DFT results

TaAgO3 [No. 167], neutral silver vacancy (VAg), Ag-rich by r2SCAN => formation energy E_f 0.94 eV
V2MgRb2Cs4O8Te [No. 164], nitrogen substituting for oxygen (N_O) by the study of a defect (r2SCAN, against HSE06's band edges, with one trapped carrier's self-interaction removed) => defect formation energy for a midgap Fermi level, minimized over the allowed atomic chemical potentials 1.38 eV
ZrHfInLiS6 [No. 15] by r2SCAN+rVV10 => net spin moment 0.00 μB per atom
Hg3Cs2C22 [No. 63] by r2SCAN => net spin moment 0.00 μB per atom
WIr8Tl [Cmmm] by r2SCAN => cell volume per atom 16.4 Å3/atom
Bi3Ge3O11 [No. 201] by r2SCAN => cell volume per atom 11.3 Å3/atom
Be2HfMg3B26 [No. 2] by r2SCAN+rVV10 => bulk elastic modulus 189 GPa
Y4SbAs3 [No. 221] by r2SCAN+rVV10 => cell volume per atom 25.8 Å3/atom
Mo3Ti2N6 [No. 193] by r2SCAN => bulk elastic modulus 284 GPa
B7C4N7 [No. 9], (010) slab by r2SCAN => γ_surf 3.76 J m⁻²
Fe5LiAs4 [No. 12] by r2SCAN => ΔHf -0.18 eV atom⁻¹
Sr5Ge2 [No. 15], (100) slab by r2SCAN => work function Φ 2.58 eV
OsSeS [No. 31] by r2SCAN => cell volume per atom 17.0 Å3/atom
Co2Mn4O11 [P-1] by r2SCAN+U => shear modulus of elasticity 136 GPa, elastic modulus (E) 338 GPa
Li12Ag12Cu10Te3I32 [P2] by r2SCAN+rVV10 (remark: the magnetic order is undecided) => largest atom-resolved magnetic moment 0.06 μB, magnetisation μ0M 0.00 T, modulus of the electron spin polarization P(EF) 9 %, E(lowest non-FM order) − E(FM) 0.0 meV per magnetic atom
CuY2KTeSe3 [No. 63] by r2SCAN+rVV10 => bulk elastic modulus 46 GPa
Hf3As3Te [I-43m] by r2SCAN => bulk elastic modulus 86 GPa
Ga2Fe3 [No. 166], (0001) slab by r2SCAN => work function Φ 4.62 eV
Mo4BiBa5O8F21 [No. 1] by r2SCAN => cell volume per atom 15.2 Å3/atom
CdHg3K4Rb4Te4 [No. 99], (212) slab by r2SCAN+rVV10 => γ_surf 0.31 J m⁻²
β-NbO5P [No. 14], (100) slab by r2SCAN => ionisation energy 8.80 eV
BiSn2Ca [No. 63], (041) slab by r2SCAN+rVV10 => work function Φ 3.97 eV
W26C27 [No. 38], (010) slab by r2SCAN => γ_surf 3.34 J m⁻²
ZnCd2MgS4 [No. 82] by HSE06 => calculated minimum direct energy gap 2.94 eV, calculated Eg (with SOC) 2.93 eV
GeSiO4 [No. 152] by G₀W₀@r2SCAN (with r2SCAN's spin-orbit coupling added) => calculated spin-orbit-corrected G0W0 minimum direct gap 8.32 eV, calculated direct QP gap minus fundamental QP gap (G_0W_0, SOC included) 0.12 eV
Sn6NiO8 [No. 225] by r2SCAN => ρ_calc 6.58 g/cc, energy relative to the most stable decomposition products 166 meV atom⁻¹, cohesive energy 4.49 eV atom⁻¹
TaAu2LiO4 [No. 15] by HSE06 => calculated minimum direct energy gap 2.38 eV, calculated Eg (with SOC) 2.01 eV, ρ_calc 10.29 g/cc, energy relative to the most stable decomposition products 83 meV atom⁻¹
HgW7TeSe [No. 129] by r2SCAN+rVV10 => cell volume per atom 18.7 Å3/atom
Y2SrTe4 [No. 10] by r2SCAN+rVV10 => ρ_calc 5.06 g/cc, energy relative to the most stable decomposition products 17 meV atom⁻¹, cohesive energy 4.72 eV atom⁻¹
Al2ZnP2S [No. 31], face: (1 0 0) by a search for surface states (r2SCAN) => calculated energy range of the band gap covered by surface states 0.28 eV, calculated energy by which filled surface states extend into the bandgap 0.00 eV, calculated band gap narrowing due to unoccupied surface states 0.28 eV
Cu12Sb3AsS16 [No. 38] by r2SCAN => bulk elastic modulus 78 GPa
NbZrSrBaO6 [No. 148] by DD-r2SCANH with spin-orbit coupling => calculated energy gap 2.60 eV